Simulation summary

a-InGaZnO4 (cooling rate 270 K/ps), O atom (of a hydroxyl; neighbours In at 2.18 Å (which has 5 O), In at 2.20 Å (5 O), Zn at 2.45 Å (4 O); H at 0.990 Å; 0.99 Å from the defect) at an O vacancy holding two H (charge +2; as one H on metal and a hydroxyl; the missing O was bonded to 2 In and 2 Ga; nearest metals Ga at 1.8 Å, In at 2.0 Å, Ga at 2.4 Å, In at 2.6 Å and In at 3.7 Å) / r²SCAN (remark: not checked against measurements; a learned potential made the glass; without the cell's charged background, about 0.2 eV higher per unit of positive charge; with the core hole its sign may differ) / initial-state O 1s core-level binding energy shift relative to the O average in the defect-free film 0.98 eV / initial-state O 1s core-level shift (CLS) from the same atom's binding energy in the pristine structure 1.49 eV
amorphous oxide with a metal composition of In:Ga:Zn = 4:2:3, O atom (bonded to 3 In and 1 Zn; 2.92 Å from the defect) at interstitial H (charge -1; as a hydroxyl; nearest metals In at 2.3 Å, In at 2.5 Å, Zn at 2.5 Å, In at 2.6 Å and In at 2.8 Å) / r²SCAN (remark: not checked against measurements; a learned potential made the glass; metals trap two of the electrons, and in HSE06 such forms are almost never as stable as charge +1; without the cell's charged background, about 0.2 eV higher per unit of positive charge; with the core hole its sign may differ) / initial-state O 1s core-level binding energy shift relative to the O average in the defect-free film -0.14 eV / initial-state O 1s core-level shift (CLS) from the same atom's binding energy in the pristine structure -0.08 eV